DFT results

Q: What does r2SCAN0 give for Re replacing Ga (Re_Ga) in zinc-blende gallium monoarsenide (1 in 16)?
A: The calculated widest gap near the Fermi level is 2.056 eV and the calculated gap between filled and empty levels is 2.056 eV.
In experiments on undoped GaAs (sphalerite, F-43m), the band gap is 1.42 eV (298 K).

Q: What does rigid-ion Morse (force field) give for the TiGeO4(110) surface (C2/m) (7.0 Å film)?
A: The surface energy is 1.43 J/m2.

Task: estimate the r2SCAN meta-GGA result for the ScZr2Bi(001) surface (Cmcm) (4.3 Å film).
Answer: work function 3.55 eV

Q: What does r2SCAN+D3(BJ)-ATM give for Bi substituting for Ca in rock-salt CaO (Fm-3m) (1 in 16)?
A: The net spin moment of the cell is 1 μB and the largest spin moment on one atom is 0.225 μB.

Q: What does GGA-PBEsol give for V2MoB4 (Immm)?
A: The elastic Debye temperature is 952.4 K.

Q: What does r2SCAN meta-GGA give for Be replacing Bi (Be_Bi) in Bi2Si3O9 (P6_3/m) (1 in 4) (remark: doubtful: a missing or small moment may come from starting with too little spin, or none)?
A: The calculated gap between filled and empty levels is 0.000 eV.

Task: estimate the r2SCAN+rVV10 result for a neutral Se vacancy (site 5 of 8) in WMo2VSe8 (P3m1) (36-atom cell).
Answer: mean outward shift of the defect site's first shell of neighbours -0.011 Å and largest shift of a host atom 0.079 Å

Q: What does vdW-DF-cx give for Nb replacing Ta (Nb_Ta) (site 5 of 5) in Ta5WTiC7 (R3m) (20% Nb)?
A: The density of states within about 0.4 eV of the Fermi level is 0.340 states/eV per atom.

Q: What does r2SCAN+rVV10 give for the (110) surface of Cu2O3 (Fdd2) (14.9 Å film)?
A: The electron affinity is 7.19 eV.

Q: What does r2SCAN meta-GGA give for the Nb4SnC2S(11-20) surface (P-6m2) (8.1 Å film)?
A: The density of states within about 0.2 eV of the Fermi level is 0.614 states/eV per atom.

Q: What does r2SCAN+rVV10 give for Hf2Ta2Se2TeS5 (Cm)?
A: The density is 7.069 g/cm³, the mean distance to the nearest neighbour is 2.533 Å, the lattice constant a is 12.33 Å, the lattice constant b is 7.084 Å, the lattice constant c is 8.670 Å and the β of the conventional cell is 133.7 °.

Task: estimate the r2SCAN meta-GGA result for Bi replacing Si (Bi_Si) in zinc orthosilicate-V (1 in 4).
Answer: substitution energy 6.93 eV

Q: What does DFT-LDA give for LiBaGaP2 (C2/m) (remark: doubtful: it includes the strain energy of another functional's geometry)?
A: The energy of formation is -0.83 eV/atom.

Q: What does r2SCAN meta-GGA give for Hg substituting for Al in TiNbMoAl (P4mm) (1 in 8)?
A: The substitution energy is 1.13 eV.

Q: What does EV93 give for TiAuAl (F-43m)?
A: The birefringence (extraordinary less ordinary index) is 0.000.

Q: What does MACE-MPA-0 (machine-learned potential) give for the CaCuAs(10-10) surface (P-62m) (5.8 Å film)?
A: The surface energy is 0.89 J/m2.